Simulation summary

gaseous Hf(MeCp)2Me(OMe), name: methoxo(methyl)bis(methylcyclopentadienyl)hafnium / ωB97M-V//ωB97X-D3(BJ) (remark: more diffuse functions might bind the anion more; the ion is at best metastable) / Hf 5d weight in the excess-electron MO of the relaxed anion: 52 % / C 2p weight in the excess-electron MO of the relaxed anion: 34 % / proportion of the added electron's orbital lying outside the occupied shells of the free atoms at the optimized anion geometry: 7 % / RMS radius of the excess-electron orbital in the relaxed anion: 2.1 Å
4H-carborundum, hydrogen–boron defect pair (H_i–B_Si), 4H polytype, charge -1, spin 1/2, on the hexagonal site of Si, about C3v symmetry, nucleus: Si with 4 C at 1.88 to 1.91 Å, 3.09 Å from the atom with the most spin, mean of 6 alike / hybrid DFT (HSE06) (remark: the isotropic part lacks core polarization) / eigenvalue of A(²⁹Si) closest to zero: -7.00 MHz / middle principal silicon-29 HFC value by magnitude: -7.35 MHz / ²⁹Si HF tensor principal value A_ii (largest in magnitude): -12.2 MHz
amorphous multicomponent oxide with In, Ga and Zn cations in a mole ratio of 2:1:1, O atom (bonded to 1 In and 3 Zn; to 1 In and 4 Zn without the defect; 3.70 Å from the defect) at interstitial H (charge -1; as a hydroxyl; nearest metals In at 2.5 Å, Zn at 2.6 Å, Ga at 2.6 Å, In at 2.6 Å and In at 3.0 Å) / DFT (r2SCAN) (remark: such values missed their lab check; a learned potential made the glass; it may ionize in a larger cell; metals trap two of the electrons, and in HSE06 such forms are almost never as stable as charge +1; includes a lasting rearrangement of the glass) / ¹⁷O quadrupolar coupling constant C_Q: 2.00 MHz / EFG asymmetry parameter η: 0.54
elemental silicon (Si), gallium-vacancy complex (V_Si–Ga_Si), charge 0, spin 1/2, about Cs symmetry, nucleus: Ga with 3 Si at 2.37 to 2.38 Å, part of the defect, 4.06 Å from the atom with the most spin / hybrid DFT (HSE06) (remark: rough, as it's sensitive to the k-mesh; the isotropic part lacks core polarization) / smallest-magnitude principal value of the ⁶⁹Ga hyperfine tensor: 0.31 MHz / intermediate-magnitude principal value of the ⁶⁹Ga hyperfine tensor: -6.93 MHz / gallium-69 hyperfine parameter along the principal axis of strongest coupling: -10.9 MHz
amorphous Al2O3 with 7.2 OH per nm², carrying the product of O-H* + MoOCl4 → O-MoOCl3* + HCl, reaction MoOCl3* + H2 → MoHCl3(OH)*, 1.11 nm² supercell / HSE06-D3(BJ)//r2SCAN+rVV10 (remark: not checked against measurements; one patch of a glass that a learned potential made; the slab has a lower form) / activation barrier from the adsorbed state: 2.08 eV / E_TS − E(separated reactants): 1.94 eV / reaction energy to the adsorbed products relative to the separated reactants (annealed surface): 0.29 eV
Yb-doped tetragonal (P42/nmc) Hf0.5Zr0.5O2 with Yb on 6.25% of cation sites and compensating vacancies on 1.56% of O sites, fully relaxed, single Hf15Zr15Yb2O63 SQS / DFT-LDA (remark: not checked against measurements) / shortest lattice parameter of the pseudocubic cell: 5.028 Å / intermediate pseudocubic lattice constant: 5.036 Å / pseudocubic long-axis length: 5.086 Å
Ru(0001), with a quarter layer of O in hcp hollows (2×2), Cl atom (in Cl3Ti; bonded to Ti) of reacted TiCl4 (split into Cl3Ti (on O and Ru) and Cl (on Ru)), coverage 0.99 per nm² / PBEsol ΔSCF on r2SCAN+rVV10 geometries (remark: not checked against measurements; other products may be lower) / chemical shift of the chlorine 2p3/2 binding energy relative to chlorine bonded to titanium in TiCl4 vapour, corrected by adding the work function of the adsorbate-free surface: -2.59 eV
m-Hf0.5Zr0.5O2 (-111) slab in vacuum (P21/c, 5 cation layers), alternating Hf/Zr layers, coverage of 2 H2O per 44 Å² surface cell on each side / PBEsol on r2SCAN+rVV10 geometries (remark: not checked against measurements; sensitive to the arrangement of H) / size of the vacuum-level shift from one face to the other: 0.05 eV
amorphous SiO2 with a surface OH concentration of 4.1 per nm², reaction O-H* + HfCl4 → O-HfCl3* + HCl (first ligand exchange), 1.45 nm² surface cell / rev-vdW-DF2//r2SCAN+rVV10 (remark: not checked against measurements; one patch of a glass that a learned potential made; the reference surface relaxed to a lower form) / ΔE_ads before reaction (negative if bound): -1.02 eV / reaction energy after desorption of the gaseous product, relative to the separated reactants: -0.41 eV / reaction energy to the adsorbed product state, referenced to the separated reactants, before desorption: -0.70 eV / desorption energy of the gaseous product: 0.29 eV
hexagonal La2O3 (space group P-3m1), Al on La's site next to F on O's site, in its lowest form at each charge / hybrid DFT (HSE06) (remark: the supercell may bias an open shell's anisotropy; unreliable, as a carrier is only weakly bound; not checked against measurements) / defect level E(+1/0) − E_v, hydrostatic strain with ΔV/V₀ = -1.5%: 4.718 eV / defect level E(+1/0) − E_v, hydrostatic strain with ΔV/V₀ = +1.5%: 4.687 eV / thermodynamic transition level ε(+1/0) relative to the valence band maximum under -2% biaxial strain in the (001) plane: 4.783 eV / thermodynamic transition level ε(+1/0) relative to the valence band maximum under +2% biaxial strain in the (001) plane: 4.537 eV / (+1/0) charge transition level above the VBM at -1% strain under uniaxial stress along [100], most favorable defect orientation: 4.674 eV / (+1/0) charge transition level above the VBM at +1% strain under uniaxial stress along [100], most favorable defect orientation: 4.688 eV
gas-phase dissociation MoMe(CO)3 → Mo(CO)3 + CH3 / B2GP-PLYP-D3(BJ)//ωB97X-D3(BJ) (remark: not checked against measurements) / bond dissociation energy (BDE) at 0 K: 1.53 eV
low-density non-crystalline InGaZnO4 (mass density 4.75 g/cm³), Ga atom (bonded to 4 O at 1.77 to 1.89 Å), melt-quench model no. 3, without defects / LAK on r2SCAN geometries (remark: such values missed their lab check; a learned potential made the glass) / ⁷¹Ga quadrupolar coupling constant C_Q: -22.4 MHz
OH-terminated amorphous Ta2O5 (4.7 OH nm⁻²), reaction O-[C3H9Si]* + Hf(NMe2)4 → O-Hf(NMe2)3* + [C3H9Si]NMe2 (Hf(NMe2)4 = tetrakis(dimethylamido)hafnium) at a full inhibitor layer of (dimethylamino)trimethylsilane (bound by SiMe3(NMe2) + H* → SiC3H9* + C2H7N; 3.9 per nm²), less one molecule per cell,, surface cell area 1.27 nm², p = 10 Pa / transition-state theory on ωB97M-V//r2SCAN+rVV10 (remark: not checked against measurements; from a constrained structure, not a true saddle; one patch of a glass that a learned potential made; the slab has a lower form; with estimated vibrations) / log10 of the net rate per site in s⁻¹ at 150 °C, ignoring competing reactions: -19.0 / log10 of the net rate per site in s⁻¹ at 250 °C, ignoring competing reactions: -16.4 / log10 of the net rate per site in s⁻¹ at 350 °C, ignoring competing reactions: -14.7
zinc blende Si0.5Ge0.5, vacancy–boron defect pair (V_Si–B_Ge), an ordered alloy, charge -1, spin 1, about C3v symmetry, nucleus: Ge with 3 Si at 2.42 Å, with the most spin, mean of 3 alike / hybrid DFT (HSE06) (remark: the ground state is unsure; the isotropic part lacks core polarization) / principal HFCC A(⁷³Ge), smallest in magnitude: -105 MHz / principal HFCC A(⁷³Ge), intermediate in magnitude: -106 MHz / germanium-73 hyperfine interaction along the principal axis of strongest coupling: -127 MHz
MgAl2O4 spinel (space group Fd-3m), Mo on Al's site / DD-RSH-CAM / maximum stable charge state: 3 e
isolated cobalt adatom at a B step on Co(0001) / transition-state theory on RPBE (remark: the same calculation in r2SCAN+rVV10 missed its lab check on barriers) / k_hop,down per path (T = 25 °C): 0.50 s⁻¹ / k_hop,down per path (T = 100 °C): 190 s⁻¹ / k_hop,down per path (T = 250 °C): 160000 s⁻¹ / k_hop,down per path (T = 400 °C): 6.7e+06 s⁻¹